With RPBE ΔSCF on r2SCAN+rVV10 geometries, we obtain for a surface Mo atom (bonded to 10 Mo, and to Ga and Cl of the adsorbate; 0.1 Å above the adsorbate-free surface's top heavy atom) beside reacted GaCl3 (split into Ga (on Mo) and 3 × Cl (on Mo)) on bare (110)-oriented molybdenum surface (coverage 0.89 per nm²) (remark: its lab check passed, but had no case like this; other products may be lower) a BE(Mo 3d5/2) relative to the Fermi edge with single-line experimental calibration of 227.71 eV and a ΔE_B(Mo 3d5/2) relative to the substrate line of -0.19 eV.